Calculations on C_Si near the nitrided SiO2/4H-SiC(11-20) interface (0.9 Å from interface 1, 4H-SiC side) with HSE06 hybrid DFT (remark: one site in one model; one charge is only metastable; this method missed its lab check) yield a transition level above valence band of 4H-SiC (+2/+1) of -0.43 eV, a transition level above valence band of 4H-SiC (0/-1) of 3.42 eV and a transition level above valence band of 4H-SiC (-1/-2) of 3.84 eV.